In2Si2Ti5 (Cmce)
functional: DFT (r2SCAN)
CIELAB lightness L*: 77
a*: -2
CIELAB b*: 2
metric chroma C*ab: 3

CoFr2H6Na (P-3m1)
functional: DFT (r2SCAN)
basal-plane hole effective mass: 27 m_0

C8N8Ni2W (I4/mcm)
functional: DFT (r2SCAN)
computed bandgap energy: 1.18 eV

BaSrNi (P21/m)
functional: r2SCAN+rVV10
stiffness coefficient c46: 1.4 GPa